LiCuAl in No. 189 by DFT-PBE -> ρ_calc 3.84 g/cc, decomposition energy ΔEd (compound minus competing phases) 37 meV/atom, cohesion energy 3.03 eV per atom, D(EF) 0.29 per eV per atom
HgPtSeS in No. 4 by r2SCAN+rVV10 -> ρ_calc 9.68 g/cc, decomposition energy ΔEd (compound minus competing phases) 52 meV/atom, cohesion energy 3.50 eV per atom
Mo2AlSi2 in I4/mmm by DFT-r2SCAN -> ρ_calc 6.45 g/cc, cohesion energy 5.08 eV per atom, D(EF) 0.691 per eV per atom
antiperovskite Fe3SnN in Pm-3m by DFT-PBE -> ρ_calc 8.45 g/cc, decomposition energy ΔEd (compound minus competing phases) 48 meV/atom, cohesion energy 4.64 eV per atom, D(EF) 1.02 per eV per atom
Hg2TaOF5 in No. 2 by r2SCAN+D4 -> ρ_calc 7.51 g/cc, decomposition energy ΔEd (compound minus competing phases) -28 meV/atom
YHBr in No. 166 by r2SCAN+rVV10 -> ρ_calc 4.67 g/cc, cohesion energy 4.18 eV per atom, D(EF) 0.151 per eV per atom
MoNiSi in No. 62 by DFT-r2SCAN -> ρ_calc 8.06 g/cc, decomposition energy ΔEd (compound minus competing phases) 29 meV/atom, cohesion energy 5.47 eV per atom, D(EF) 0.55 per eV per atom
Li2NiAl in No. 216 by DFT-r2SCAN -> ρ_calc 3.25 g/cc, decomposition energy ΔEd (compound minus competing phases) 145 meV/atom, cohesion energy 3.04 eV per atom, D(EF) 0.43 per eV per atom
TlSnCl3 in No. 9 by r2SCAN+rVV10 -> ρ_calc 4.80 g/cc, decomposition energy ΔEd (compound minus competing phases) 28 meV/atom, cohesion energy 3.16 eV per atom
LiBaAlSb2 in I-4m2 by DFT-r2SCAN -> ρ_calc 4.89 g/cc, decomposition energy ΔEd (compound minus competing phases) -25 meV/atom, cohesion energy 3.30 eV per atom
LiIn3 in P63/mmc by DFT-PBE -> ρ_calc 6.03 g/cc, decomposition energy ΔEd (compound minus competing phases) 8 meV/atom, cohesion energy 2.28 eV per atom, D(EF) 0.43 per eV per atom
SnB5O7F3 in No. 36 by DFT-r2SCAN -> ρ_calc 3.24 g/cc, decomposition energy ΔEd (compound minus competing phases) -5 meV/atom, cohesion energy 6.12 eV per atom
Li2CoO2F in No. 164 by r2SCAN+U -> ρ_calc 4.31 g/cc, decomposition energy ΔEd (compound minus competing phases) 1 meV/atom
BeTiO3 in Cc by DFT-r2SCAN -> ρ_calc 2.96 g/cc, cohesion energy 6.47 eV per atom
Li2PtF in No. 194 by r2SCAN+rVV10 -> ρ_calc 8.85 g/cc, decomposition energy ΔEd (compound minus competing phases) 49 meV/atom, cohesion energy 4.41 eV per atom, D(EF) 0.14 per eV per atom
SiP3 in No. 204 by DFT-r2SCAN -> ρ_calc 2.98 g/cc, cohesion energy 3.59 eV per atom, D(EF) 0.296 per eV per atom